Computed values

We ran ωB97M-V/SMD//B3LYP-D4 on the intermediate in the aqueous cleavage of the Si-C bond of Si(OH)3-CH3 (a cluster model of a low-k organosilicate) by water (6 further explicit waters, in pure water, dissociative path; at this point: with the bond broken and nothing in its place) and found that its IAO-derived charge of the silicon center is 1.91 e and its partial charge on the leaving carbon from intrinsic atomic orbital analysis is -0.69 e. We ran ωB97M-V/SMD//B3LYP-D4 on the third transition state (TS3) on the pathway in which OH⁻ attacks SiH₂(GeH₃)-GeH₃ (a cluster representing SiGe) in water and cleaves its Si–Ge bond (1 further explicit water, etchant at 1 mol/L, associative path; at this point: H transfer) and found that its IAO-derived charge of the silicon center is 0.90 e and its partial charge on the leaving germanium from intrinsic atomic orbital analysis is -0.08 e. We ran ωB97M-V/SMD//B3LYP-D4 on the second intermediate along the reaction coordinate for Si–Ge cleavage by HF₂⁻ in water (SiGe modeled as a Si(GeH₃)(OH)₂-GeH₃ cluster) (6 further explicit waters, etchant at 1 mol/L, associative path; at this point: with the bond broken and a new group on the center) and found that its IAO-derived charge of the silicon center is 1.60 e, its partial charge on the leaving germanium from intrinsic atomic orbital analysis is -0.35 e and its Wiberg bond index (WBI) for the new Si-F bond is 0.61. When the third transition state in the aqueous cleavage of the Si-Si bond of Si(SiH3)2F-SiH3 (a cluster model of silicon) by water (helped by H3PO4) (3 further explicit waters, etchant at 1 mol/L, associative path; at this point: 2 H transfers) is calculated with ωB97M-V/SMD//B3LYP-D4, the IAO-derived charge of the silicon center is 1.07 e and the partial charge on the leaving silicon from intrinsic atomic orbital analysis is -0.07 e.